Calculated properties

Q: What does MACE-MPA-0 (machine-learned potential) give for AlInLi2S2Se2 in #1?
A: The Voigt–Reuss–Hill shear modulus is 18.49 GPa, the isotropic Young's modulus in the Voigt–Reuss–Hill (VRH) scheme is 47.33 GPa, the ν (Hill average) is 0.280, the aggregate compressional wave velocity V_P is 4.253 km/s, the isotropic aggregate V_S is 2.350 km/s and the Debye temperature derived from elastic moduli is 272.5 K.